Calculated properties

Formula; Space group; Case; Functional; Remark; Result
ZrFe12; Immm; neutral Fe vacancy (site 3 of 3), 26-atom cell; HSE06; -; "M_tot per cell 61.22 μ_B; largest on-site spin moment 3.108 μ_B"
cubic PdAuIn2; Fm-3m; (110) facet, 7.0 Å film; TM; -; DOS within ~0.2 eV of E_F 0.324 states/eV per atom
orthorhombic NbMo11Al4; Amm2; neutral missing molybdenum atom (site 5 of 6), 32-atom cell, from the pure elements; r2SCAN+SOC; doubtful: it includes the strain energy of another functional's geometry; E_form 3.9 eV
monoclinic In5P2AsSb2; Cm; silicon atom occupying a phosphorus lattice site, 1 in 6; HSE06; doubtful; substitution energy E_sub 1.7 eV